First-principles data

With DFT-HSE06, we obtain for a ruthenium-for-hafnium substitution (Ru$_\text{Hf}$) in amorphous O$_{63.64}$La$_{18.18}$Hf$_{18.18}$ (site-to-site average) (remark: this method failed its lab check; a learned potential made the glass) an Anderson effective correlation energy U for the +1 charge state of 1.47 eV, an Anderson effective correlation energy U for the 0 charge state of 0.75 eV and an Anderson effective correlation energy U for the -1 charge state of 0.56 eV.
Calculations on amorphous Sb$_{59}$Te$_{41}$ (at.%) with r²SCAN+rVV10 (remark: a learned potential made the glass; this method failed its lab check; its conductivities tend to be low) yield an AF thermal conductivity at 600 K of 0.165 W m⁻¹ K⁻¹.
With DFT-HSE06, we obtain for holes trapped by the film itself in amorphous Ge2As3Se5 (mean over sites) (remark: this method missed its lab check; a learned potential made the glass) a (2+/+) defect level above the top of the valence band of 0.46 eV, a (2+/+) defect level below the bottom of the conduction band of 1.25 eV, a (+/0) defect level above the top of the valence band of 0.22 eV, a (+/0) defect level below the bottom of the conduction band of 1.48 eV, a (2+/0) defect level above the top of the valence band of 0.34 eV and a (2+/0) defect level below the bottom of the conduction band of 1.37 eV.
Calculations on amorphous Al$_{0.53}$Mg$_{0.47}$O$_{1.1}$N$_{0.11}$ with r²SCAN+rVV10 (remark: a learned potential made the glass; this method failed its lab check; its conductivities tend to be low) yield a k$_{AF}$ (T = 300 K) of 1.47 W m⁻¹ K⁻¹ and a 300 K thermal diffusivity of 0.595 mm²/s.
Calculations on amorphous Al82Ta18 oxide with r²SCAN+rVV10 (remark: a learned potential made the glass) yield a density (d) of 4.552 g/cm3, an elastic modulus of 147.941 GPa, a mean number of nearest neighbours around a cation of 4.832, a mean nearest-neighbour bond distance of 1.848 angstrom and a formation energy per atom of -3.166 eV atom⁻¹.
Calculations on amorphous (ZrO$_{2}$)$_{0.883}$(Al$_{2}$O$_{3}$)$_{0.117}$ with DFT-r2SCAN (remark: a learned potential made the glass) yield an ε(0) of 21.401.
Calculations on amorphous N$_{20}$Si$_{80}$ (density 2.373 g/cm³) with r²SCAN+rVV10 (remark: a learned potential made the glass; this method failed its lab check; its conductivities tend to be low) yield an AF thermal conductivity at 100 K of 0.432 W m⁻¹ K⁻¹, an AF thermal conductivity at 150 K of 0.587 W m⁻¹ K⁻¹, an AF thermal conductivity at 200 K of 0.677 W m⁻¹ K⁻¹, an AF thermal conductivity at 250 K of 0.732 W m⁻¹ K⁻¹, an AF thermal conductivity at 400 K of 0.806 W m⁻¹ K⁻¹ and an AF thermal conductivity at 500 K of 0.826 W m⁻¹ K⁻¹.
With r²SCAN+rVV10, we obtain for amorphous (SiO$_{2}$)$_{0.802}$(B$_{2}$O$_{3}$)$_{0.114}$(Al$_{2}$O$_{3}$)$_{0.084}$ (remark: a learned potential made the glass; the cells have voids) a harmonic specific heat at 100 K of 0.277 kJ/(kg K), a harmonic specific heat at 150 K of 0.430 kJ/(kg K), a harmonic specific heat at 200 K of 0.561 kJ/(kg K), a harmonic specific heat at 250 K of 0.672 kJ/(kg K), a harmonic specific heat at room temperature of 0.765 kJ/(kg K) and a harmonic specific heat at 400 K of 0.911 kJ/(kg K).
Calculations on amorphous Ge$_{13}$Sb$_{57}$Se$_{30}$ (at.%) with r²SCAN+rVV10 (remark: a learned potential made the glass) yield a density (d) of 5.635 g/cm3, an elastic modulus of 29.435 GPa, a ⟨CN⟩ of 2.950, a mean nearest-neighbour bond distance of 2.727 angstrom and a formation energy per atom of -0.011 eV atom⁻¹.
Calculations on a fluorine-for-oxygen substitution (F$_\text{O}$) in amorphous O$_{66.67}$Ti$_{33.33}$ (site-to-site average) with DFT-HSE06 (remark: this method missed its lab check; a learned potential made the glass; only 2 of 6 sites gave a value) yield an E$_{t}$ − E$_{V}$, vertical transition -1 → 0 of 2.65 eV and an E$_{C}$ − E$_{t}$, vertical transition -1 → 0 of 1.58 eV.
Calculations on amorphous (Al$_{2}$O$_{3}$)$_{0.482}$(Y$_{2}$O$_{3}$)$_{0.272}$(SiO$_{2}$)$_{0.246}$ with r²SCAN with HSE06's shift (remark: a learned potential made the glass) yield a computed optical band gap (Tauc) of 5.994 eV and a refractive index n at λ = 633 nm of 1.751.
Calculations on amorphous Ge$_{18}$Sb$_{6}$Se$_{76}$ (at.%) with r²SCAN+rVV10 (remark: a learned potential made the glass; this method failed its lab check; its conductivities tend to be low) yield an AF thermal conductivity at 600 K of 0.140 W m⁻¹ K⁻¹.
With r²SCAN+rVV10, we obtain for amorphous Ge$_{26}$Te$_{31}$Se$_{43}$ (at.%) (remark: a learned potential made the glass; this method failed its lab check; its conductivities tend to be low) an AF thermal conductivity at 600 K of 0.129 W m⁻¹ K⁻¹.
With r²SCAN+rVV10, we obtain for amorphous (Ga$_{2}$O$_{3}$)$_{0.351}$(SiO$_{2}$)$_{0.378}$(WO$_{3}$)$_{0.27}$ (remark: a learned potential made the glass; the cells have voids; this method failed its lab check; its conductivities tend to be low) an AF thermal conductivity at 600 K of 0.616 W m⁻¹ K⁻¹.
With r²SCAN with HSE06's shift, we obtain for amorphous In$_{17}$Se$_{83}$ (at.%) (remark: a learned potential made the glass) a refractive index n at λ = 1550 nm of 2.858.
Calculations on amorphous SiO$_{2}$–GeO$_{2}$ (87 mol% SiO$_{2}$, 13 mol% GeO$_{2}$) with r²SCAN+rVV10 (remark: a learned potential made the glass; the cells have voids; this method failed its lab check; its conductivities tend to be low) yield an AF thermal conductivity at 600 K of 1.02 W m⁻¹ K⁻¹.